PBE predicts that a 2D sheet of Sn2SSe (uniaxially strained in-plane by +3.2%, normal to a shortest lattice vector, remaining dimensions unchanged) has a mean distance to the closest neighbouring atom of 2.677 Å, a separation of the outermost nuclei along the surface normal of 8.412 Å, a min. S–1NN distance of 2.614 Å and a longest S bond length in the first coordination shell of 2.705 Å.